gas-phase reaction MoH2Cp2 + Si(OH)(OSiH3)3 → MoH(OSi(OSiH3)3)Cp2 + H2, second reactant: a molecular model of a lone silanol; surface modeled: silica | transition-state theory with Eckart tunneling on ωB97M-V//ωB97X-D3(BJ) (remark: not checked against measurements) | log₁₀ of the rate coefficient in cm³ molecule⁻¹ s⁻¹ at 100 °C in the high-pressure limit -37.1 | log₁₀ of the rate coefficient in cm³ molecule⁻¹ s⁻¹ at 200 °C in the high-pressure limit -32.7 | log₁₀ of the rate coefficient in cm³ molecule⁻¹ s⁻¹ at 300 °C in the high-pressure limit -29.8 | log₁₀ of the rate coefficient in cm³ molecule⁻¹ s⁻¹ at 400 °C in the high-pressure limit -27.8
Ru(cyclo[CCHCHCHCHCH])(chd) adsorbed on Al-terminated RuAl(100), chd: 1,3-cyclohexadiene | rev-vdW-DF2 | closest Ru(ads)–Al(surf) contact 2.56 Å | shortest bond from adsorbate Ru to surface Ru 3.04 Å | closest C(ads)–Al(surf) contact 2.20 Å | longest Ru-C bond length in the adsorbate 2.33 Å | longest intra-adsorbate C-C bond length 1.53 Å